Calculated properties

[optB86b-vdW] ThNi2P2 (space group P4/nmm) (remark: doubtful: it includes the strain energy of another functional's geometry): heat of formation = -1.06 eV per atom
[PBEsol] Ge2N2O (space group Cmc21) (remark: doubtful): heat of formation = -0.62 eV per atom
[MACE-MPA-0 (machine-learned potential)] ordered TiGa₀.₂₅Al₀.₇₅ (space group Pmmm): heat of formation = -0.43 eV per atom
[PBEsol] La₂ScAlO₆ (space group R3̄): heat of formation = -3.50 eV per atom
[PBEsol] 1H-CaAlSi (space group P6̄m2) (remark: doubtful: it includes the strain energy of another functional's geometry): heat of formation = -0.40 eV per atom
[LDA] HfTi₂N₃ (space group P3̄m1) (remark: doubtful: it includes the strain energy of another functional's geometry): heat of formation = -2.40 eV per atom
[r2SCAN+rVV10] GeSb2SeTe3 (space group R3m), sheet, 1 layer (remark: doubtful: it includes the strain energy of another functional's geometry): heat of formation = -0.10 eV per atom
[r2SCAN+D3(BJ)] Sn₄S₄Te₃Se (space group P3m1) (remark: doubtful: it includes the strain energy of another functional's geometry): heat of formation = -0.32 eV per atom
[rev-vdW-DF2] WAsBr (space group Pm): heat of formation = -0.02 eV per atom
[r2SCAN+D3(BJ)] HfPt₂S₆ (space group P3̄1m), 2D sheet, 1-layer-thick film: heat of formation = -0.82 eV per atom
[PBEsol] MnAu2 (space group I4/mmm): heat of formation = -0.07 eV per atom
[MACE-MPA-0+D3(BJ) (machine-learned potential)] gamma-P3N5 (space group Imm2): heat of formation = -0.43 eV per atom; vs experimental value: P3N5 (phase not stated): formation enthalpy = -71.4 kcal/mol (relative to white phosphorus)
[PBEsol] AlGa5P2As4 (space group P1): heat of formation = -0.36 eV per atom
[LDA] RhCoPtAl₃ (space group Immm) (remark: doubtful: it includes the strain energy of another functional's geometry): heat of formation = -0.90 eV per atom
[LDA] WMoTe4 (space group C2/m) (remark: doubtful: it includes the strain energy of another functional's geometry): heat of formation = -0.19 eV per atom
[PET-MAD-S 1.6+D3(BJ) (machine-learned potential)] BiSbTe₃ (space group C2/m), 2D sheet, 1-layer-thick film: heat of formation = -0.16 eV per atom
[LDA] ZrCl4 (space group P2/c) (remark: doubtful: it includes the strain energy of another functional's geometry): heat of formation = -2.01 eV per atom; vs experimental value: formation enthalpy = -982.6 kJ/mol (298 K)
[r2SCAN+rVV10] HfSeTe (space group P3m1), sheet, 1 layer (remark: doubtful: it includes the strain energy of another functional's geometry): heat of formation = -1.17 eV per atom
[r2SCAN+D3(BJ)] Al₈As₃PSb₄ (space group I4̄m2): heat of formation = -0.37 eV per atom
[PBEsol] HfWNi₄ (space group C2/m): heat of formation = -0.28 eV per atom
[PET-OMAD-S (machine-learned potential)] Hf3Ti2MoN6 (space group Pm): heat of formation = -1.66 eV per atom
[PBEsol] Mg₃STe₂ (space group C2/m): heat of formation = -0.98 eV per atom
[PBEsol] CoRuCu₂Al₈ (space group I4/mmm): heat of formation = -0.23 eV per atom
[r2SCAN+rVV10] zircon-type yttrium phosphate: heat of formation = -3.36 eV per atom